MS0 predicts that CoCu4Al5 (C2/m) has a density of states within about 0.2 eV of the Fermi level of 0.317 states/eV per atom.
HISS predicts that the (110) surface plane of LiNi2Si (Fm-3m) (7.7 Å thick) has a density of states within about 0.2 eV of the Fermi level of 0.302 states/eV per atom.
rMS-RPBEl gives the (0001) surface plane of MoRu2 (P6_3/mmc) (6.5 Å thick) a density of states within about 0.2 eV of the Fermi level of 1.418 states/eV per atom.
PBEsol gives the (100) surface plane of CaRhSiN (P4/nmm) (5.8 Å thick) a density of states within about 0.2 eV of the Fermi level of 0.317 states/eV per atom.
PBEsol gives a (010) thin film of W5Ag (~14 Å thick ({100} of the parent cubic lattice)) a density of states within about 0.2 eV of the Fermi level of 1.001 states/eV per atom.
r2SCAN+D4 predicts that the (100) surface plane of MgAgCu2 (I-4m2) (9.6 Å thick) has a density of states within about 0.2 eV of the Fermi level of 0.385 states/eV per atom.
HSE06 gives the (11-20) surface plane of BaAgZn2 (R3m) (11.2 Å thick) a density of states within about 0.2 eV of the Fermi level of 0.596 states/eV per atom.
PBEsol gives a two-dimensional structure of NbNi2Te2Se (P2_1/m) (layer count 1) a density of states within about 0.2 eV of the Fermi level of 0.521 states/eV per atom.
BEEF-vdW gives the (11-20) surface of PdNi3In6 (P3m1) (8.8 Å film) (remark: doubtful) a density of states within about 0.2 eV of the Fermi level of 0.464 states/eV per atom.
LDA gives a (100) thin film of Fe3Ir (approximately 8 Å in thickness, {0001}-oriented with respect to the parent hexagonal axes) (remark: doubtful) a density of states within about 0.2 eV of the Fermi level of 1.198 states/eV per atom, a spin polarisation near the Fermi level of -19.49 % and a largest spin moment on one atom of 2.136 μB.
PBEsol+SOC predicts that a (111) thin film of CoPt3 (~11 Å thick) has a density of states within about 0.2 eV of the Fermi level of 1.427 states/eV per atom, a largest spin moment on one atom of 1.969 μB and a largest orbital moment on one atom, in size of 0.076 μB.
WC predicts that the (11-20) surface plane of HfZrB4 (P6/mmm) (7.9 Å thick) has a density of states within about 0.2 eV of the Fermi level of 0.442 states/eV per atom.
HSEsol predicts that the (110) surface plane of TiV5 (C2/m) (14.5 Å thick) has a density of states within about 0.2 eV of the Fermi level of 0.897 states/eV per atom.
r2SCAN+rVV10 predicts that the (101) surface plane of Hf4IrAs (P4/mcc) (6.3 Å thick) has a density of states within about 0.2 eV of the Fermi level of 0.839 states/eV per atom.
MS-B86bl gives a (11-20) thin film of Ag5Al (around 9 Å thick, {110} surface in the parent cubic setting, substitutional Au on the outermost Ag sites) (remark: doubtful) a density of states within about 0.2 eV of the Fermi level of 0.370 states/eV per atom.
r2SCAN predicts that the (101) surface plane of MgPd5Ag4 (P4/mmm) (12.3 Å thick) has a density of states within about 0.2 eV of the Fermi level of 0.278 states/eV per atom.
r2SCAN+SOC predicts that Sc6Te2Se (C2/m) has a density of states within about 0.2 eV of the Fermi level of 0.718 states/eV per atom.
r2SCAN predicts that the (001) surface plane of Pt2Cu (Cmcm) (5.8 Å thick) has a density of states within about 0.2 eV of the Fermi level of 1.125 states/eV per atom.
HSE06 predicts that a (100) thin film of HfTaSi (roughly 11 angstroms thick, using the ordered phase's crystallographic axes, outermost tantalum atoms replaced by zirconium) has a density of states within about 0.2 eV of the Fermi level of 0.540 states/eV per atom.
mBEEF gives the (0001) surface of Ni2InGa2 (P-3m1) (9.7 Å film) a density of states within about 0.2 eV of the Fermi level of 0.357 states/eV per atom.
HSE06 predicts that Ti2Ni2Ga (P4/mbm) has a density of states within about 0.2 eV of the Fermi level of 0.378 states/eV per atom.
EV93 gives the (100) surface of NbNi2Al5 (I4/mmm) (7.9 Å film) a density of states within about 0.2 eV of the Fermi level of 0.362 states/eV per atom.
r2SCAN gives Ir3Rh5 (P4/mmm) a density of states within about 0.2 eV of the Fermi level of 1.063 states/eV per atom.
N12 predicts that the (101) surface plane of Ti4GeSi (P4/mcc) (7.7 Å thick) has a density of states within about 0.2 eV of the Fermi level of 1.023 states/eV per atom.
LDA gives the (100) surface plane of PtTe5 (P2/m) (10.2 Å thick) a density of states within about 0.2 eV of the Fermi level of 0.613 states/eV per atom.
HSEsol gives the (11-20) surface plane of CoCu2 (P-6m2) (3.7 Å thick) a density of states within about 0.2 eV of the Fermi level of 0.221 states/eV per atom and a largest spin moment on one atom of 2.181 μB.
PBEsol gives the (11-20) surface plane of Ta2Nb2CN (P3m1) (7.8 Å thick) a density of states within about 0.2 eV of the Fermi level of 0.734 states/eV per atom.
r2SCAN+D3(BJ)-ATM+SOC predicts that La6RhSn2 (P-62m) has a density of states within about 0.2 eV of the Fermi level of 1.293 states/eV per atom.
PBEsol gives CaMg2Ir (Cmcm) a density of states within about 0.2 eV of the Fermi level of 0.425 states/eV per atom, a shear modulus (Hill average) of 30.71 GPa, a Young's modulus (Hill average) of 78.09 GPa, a Poisson's ratio (Hill average) of 0.271, a longitudinal speed of sound in a polycrystal of 4.255 km/s and a transverse speed of sound in a polycrystal of 2.384 km/s.
LDA gives the (101) surface plane of YGa6 (P4/nbm) (4.6 Å thick) (remark: doubtful) a density of states within about 0.2 eV of the Fermi level of 0.611 states/eV per atom.
PBEsol predicts that the (110) surface plane of CuGaGe (F-43m) (10.2 Å thick) has a density of states within about 0.2 eV of the Fermi level of 0.418 states/eV per atom.
PBEsol gives the (100) surface plane of YZrAs (P4/nmm) (4.1 Å thick) a density of states within about 0.2 eV of the Fermi level of 1.708 states/eV per atom.